Simulation summary

scalar-relativistic r²SCAN run on an isolated pair of neutral Tc and Ir atoms, lowest electronic state found, head-on collision, by centre-of-mass energy (remark: not checked against measurements; r2SCAN's free Tc atom has a configuration that isn't the lowest in CCSD(T); lacks spin-orbit coupling, which matters here) finished: classical turning point at 1 eV = 1.716 angstrom, classical turning point at 3 eV = 1.663 angstrom, classical turning point at 10 eV = 1.545 angstrom, classical turning point at 30 eV = 1.385 angstrom, classical turning point at 100 eV = 1.168 angstrom
scalar-relativistic LDA run on Ar + Kr system (two neutral atoms in free space), lowest-lying state found, central collision (b = 0), energy in the centre-of-mass frame (remark: the same calculation in r2SCAN missed its lab check on noble gases' repulsion below 80 eV) finished: classical turning point at 1000 eV = 0.536 angstrom, classical turning point at 3000 eV = 0.3615 angstrom
scalar-relativistic MP2 run on Be + Mn system (two neutral atoms in free space), lowest-lying state found, central collision (b = 0), energy in the centre-of-mass frame (remark: not checked against measurements) finished: classical turning point at 3000 eV = 0.1709 angstrom
scalar-relativistic CCSD(T) run on Cr + Fe system (two neutral atoms in free space), lowest-lying state found, central collision (b = 0), energy in the centre-of-mass frame (remark: not checked against measurements) finished: classical turning point at 100 eV = 0.887 angstrom, classical turning point at 300 eV = 0.692 angstrom, classical turning point at 1000 eV = 0.510 angstrom, classical turning point at 3000 eV = 0.350 angstrom
scalar-relativistic Hartree-Fock run on Cr + Zn system (two neutral atoms in free space), lowest-lying state found, central collision (b = 0), energy in the centre-of-mass frame (remark: not checked against measurements) finished: classical turning point at 1000 eV = 0.525 angstrom, classical turning point at 3000 eV = 0.3701 angstrom
scalar-relativistic CCSD(T) run on an isolated pair of neutral O and As atoms, lowest electronic state found, head-on collision, by centre-of-mass energy (remark: not checked against measurements) finished: classical turning point at 1000 eV = 0.4039 angstrom, classical turning point at 3000 eV = 0.2594 angstrom
scalar-relativistic LDA run on In + Te system (two neutral atoms in free space), lowest-lying state found, central collision (b = 0), energy in the centre-of-mass frame (remark: not checked against measurements) finished: classical turning point at 1000 eV = 0.730 angstrom, classical turning point at 3000 eV = 0.527 angstrom
scalar-relativistic MP2 run on Co + Sr system (two neutral atoms in free space), lowest-lying state found, central collision (b = 0), energy in the centre-of-mass frame (remark: not checked against measurements; far from CCSD(T), as second order isn't enough) finished: classical turning point at 10 eV = 1.385 angstrom, classical turning point at 30 eV = 1.224 angstrom
scalar-relativistic PBE0 run on In + Ta system (two neutral atoms in free space), lowest-lying state found, central collision (b = 0), energy in the centre-of-mass frame (remark: not checked against measurements) finished: classical turning point at 300 eV = 0.975 angstrom, classical turning point at 1000 eV = 0.734 angstrom, classical turning point at 3000 eV = 0.540 angstrom
scalar-relativistic Hartree-Fock run on Ar + Pd system (two neutral atoms in free space), lowest-lying state found, central collision (b = 0), energy in the centre-of-mass frame (remark: not checked against measurements) finished: classical turning point at 1000 eV = 0.573 angstrom, classical turning point at 3000 eV = 0.3901 angstrom
scalar-relativistic CCSD(T) run on homonuclear pair of neutral beryllium atoms in isolation, lowest-lying state found, central collision (b = 0), energy in the centre-of-mass frame (remark: not checked against measurements) finished: classical turning point at 1000 eV = 0.1267 angstrom, classical turning point at 3000 eV = 0.0567 angstrom
scalar-relativistic LDA run on Ba + W system (two neutral atoms in free space), lowest-lying state found, central collision (b = 0), energy in the centre-of-mass frame (remark: not checked against measurements; lacks spin-orbit coupling, which matters here) finished: classical turning point at 1 eV = 1.980 angstrom, classical turning point at 3 eV = 1.893 angstrom, classical turning point at 10 eV = 1.729 angstrom, classical turning point at 30 eV = 1.526 angstrom, classical turning point at 100 eV = 1.258 angstrom
scalar-relativistic LDA run on P + Ca system (two neutral atoms in free space), lowest-lying state found, central collision (b = 0), energy in the centre-of-mass frame (remark: not checked against measurements) finished: classical turning point at 1 eV = 1.794 angstrom, classical turning point at 3 eV = 1.680 angstrom, classical turning point at 10 eV = 1.457 angstrom, classical turning point at 30 eV = 1.206 angstrom, classical turning point at 100 eV = 0.945 angstrom, classical turning point at 300 eV = 0.681 angstrom
scalar-relativistic ωB97M-V run on an isolated pair of neutral H and Si atoms, lowest electronic state found, head-on collision, by centre-of-mass energy (remark: not checked against measurements) finished: classical turning point at 1000 eV = 0.1094 angstrom
scalar-relativistic LDA run on Be + Al system (two neutral atoms in free space), lowest-lying state found, central collision (b = 0), energy in the centre-of-mass frame (remark: not checked against measurements) finished: classical turning point at 1 eV = 1.705 angstrom, classical turning point at 3 eV = 1.522 angstrom, classical turning point at 10 eV = 1.234 angstrom, classical turning point at 30 eV = 0.897 angstrom, classical turning point at 100 eV = 0.612 angstrom, classical turning point at 300 eV = 0.4137 angstrom
scalar-relativistic CCSD(T) run on an isolated pair of neutral Mn and Sn atoms, lowest electronic state found, head-on collision, by centre-of-mass energy (remark: not checked against measurements) finished: classical turning point at 1 eV = 2.057 angstrom, classical turning point at 3 eV = 1.909 angstrom, classical turning point at 10 eV = 1.667 angstrom, classical turning point at 30 eV = 1.409 angstrom
scalar-relativistic LDA run on Ag + Bi system (two neutral atoms in free space), lowest-lying state found, central collision (b = 0), energy in the centre-of-mass frame (remark: not checked against measurements) finished: classical turning point at 300 eV = 1.021 angstrom, classical turning point at 1000 eV = 0.766 angstrom, classical turning point at 3000 eV = 0.563 angstrom
scalar-relativistic MP2 run on Al + Ru system (two neutral atoms in free space), lowest-lying state found, central collision (b = 0), energy in the centre-of-mass frame (remark: not checked against measurements; less sure, as one determinant describes the pair poorly) finished: classical turning point at 300 eV = 0.749 angstrom
scalar-relativistic r²SCAN run on C + Tc system (two neutral atoms in free space), lowest-lying state found, central collision (b = 0), energy in the centre-of-mass frame (remark: not checked against measurements) finished: classical turning point at 1000 eV = 0.4014 angstrom, classical turning point at 3000 eV = 0.2581 angstrom
scalar-relativistic Hartree-Fock run on Kr + Hf system (two neutral atoms in free space), lowest-lying state found, central collision (b = 0), energy in the centre-of-mass frame (remark: not checked against measurements) finished: classical turning point at 300 eV = 0.929 angstrom, classical turning point at 1000 eV = 0.681 angstrom, classical turning point at 3000 eV = 0.503 angstrom
scalar-relativistic Hartree-Fock run on an isolated pair of neutral Mn and La atoms, lowest electronic state found, head-on collision, by centre-of-mass energy (remark: not checked against measurements) finished: classical turning point at 10 eV = 1.752 angstrom, classical turning point at 30 eV = 1.397 angstrom, classical turning point at 100 eV = 1.093 angstrom, classical turning point at 300 eV = 0.859 angstrom, classical turning point at 1000 eV = 0.621 angstrom, classical turning point at 3000 eV = 0.4462 angstrom
scalar-relativistic Hartree-Fock run on B + Nb system (two neutral atoms in free space), lowest-lying state found, central collision (b = 0), energy in the centre-of-mass frame (remark: not checked against measurements) finished: classical turning point at 3000 eV = 0.2335 angstrom
scalar-relativistic Hartree-Fock run on an isolated pair of neutral Se and Xe atoms, lowest electronic state found, head-on collision, by centre-of-mass energy (remark: not checked against measurements) finished: classical turning point at 1 eV = 2.822 angstrom, classical turning point at 3 eV = 2.249 angstrom, classical turning point at 10 eV = 1.845 angstrom, classical turning point at 30 eV = 1.548 angstrom, classical turning point at 100 eV = 1.220 angstrom, classical turning point at 300 eV = 0.937 angstrom
scalar-relativistic Hartree-Fock run on Mg + I system (two neutral atoms in free space), lowest-lying state found, central collision (b = 0), energy in the centre-of-mass frame (remark: not checked against measurements) finished: classical turning point at 1 eV = 1.996 angstrom, classical turning point at 3 eV = 1.881 angstrom, classical turning point at 10 eV = 1.656 angstrom, classical turning point at 30 eV = 1.366 angstrom, classical turning point at 100 eV = 1.033 angstrom, classical turning point at 300 eV = 0.786 angstrom
scalar-relativistic LDA run on Ba + Pb system (two neutral atoms in free space), lowest-lying state found, central collision (b = 0), energy in the centre-of-mass frame (remark: not checked against measurements; lacks spin-orbit coupling, which matters here) finished: classical turning point at 1 eV = 2.312 angstrom, classical turning point at 3 eV = 2.170 angstrom, classical turning point at 10 eV = 1.932 angstrom, classical turning point at 30 eV = 1.657 angstrom, classical turning point at 100 eV = 1.331 angstrom
scalar-relativistic MP2 run on an isolated pair of neutral H and Pd atoms, lowest electronic state found, head-on collision, by centre-of-mass energy (remark: not checked against measurements) finished: classical turning point at 1000 eV = 0.1922 angstrom, classical turning point at 3000 eV = 0.1032 angstrom
scalar-relativistic ωB97M-V run on Ni + Rh system (two neutral atoms in free space), lowest-lying state found, central collision (b = 0), energy in the centre-of-mass frame (remark: not checked against measurements) finished: classical turning point at 1 eV = 1.728 angstrom, classical turning point at 3 eV = 1.637 angstrom, classical turning point at 10 eV = 1.472 angstrom, classical turning point at 30 eV = 1.272 angstrom, classical turning point at 100 eV = 1.031 angstrom, classical turning point at 300 eV = 0.812 angstrom
scalar-relativistic LDA run on Ge + Mo system (two neutral atoms in free space), lowest-lying state found, central collision (b = 0), energy in the centre-of-mass frame (remark: not checked against measurements) finished: classical turning point at 1000 eV = 0.615 angstrom, classical turning point at 3000 eV = 0.4411 angstrom
scalar-relativistic PBE0 run on an isolated pair of neutral Mo and Te atoms, lowest electronic state found, head-on collision, by centre-of-mass energy (remark: not checked against measurements) finished: classical turning point at 1000 eV = 0.707 angstrom, classical turning point at 3000 eV = 0.507 angstrom
scalar-relativistic MP2 run on Al + Ta system (two neutral atoms in free space), lowest-lying state found, central collision (b = 0), energy in the centre-of-mass frame (remark: not checked against measurements; lacks spin-orbit coupling, which matters here) finished: classical turning point at 10 eV = 1.568 angstrom, classical turning point at 30 eV = 1.307 angstrom, classical turning point at 100 eV = 1.030 angstrom
scalar-relativistic MP2 run on Sr + Pb system (two neutral atoms in free space), lowest-lying state found, central collision (b = 0), energy in the centre-of-mass frame (remark: not checked against measurements) finished: classical turning point at 300 eV = 0.989 angstrom, classical turning point at 1000 eV = 0.734 angstrom, classical turning point at 3000 eV = 0.531 angstrom
scalar-relativistic Hartree-Fock run on an isolated pair of neutral Se and Ag atoms, lowest electronic state found, head-on collision, by centre-of-mass energy (remark: not checked against measurements) finished: classical turning point at 1 eV = 2.003 angstrom, classical turning point at 3 eV = 1.868 angstrom, classical turning point at 10 eV = 1.642 angstrom, classical turning point at 30 eV = 1.397 angstrom, classical turning point at 100 eV = 1.126 angstrom, classical turning point at 300 eV = 0.897 angstrom